Calculated properties

formula, space group, method, formation enthalpy [eV atom⁻¹]
ScLu2TaO7, Cmcm, r2SCAN, -3.61